DFT results

We ran r2SCAN shifted to the HSE06 gap on CdNpO$_6$Ti (space group P$\bar{3}$1c) and found that its ordinary index n$_o$ at 589 nm (E ⊥ c) is 2.37 and its refractive index at 589 nm for light polarized along c is 2.08.
We ran r2SCAN+rVV10 on C$_6$H$_8$Cl$_3$NO (space group P2$_1$/c) and found that its theoretical E$_g$ is 3.81 eV.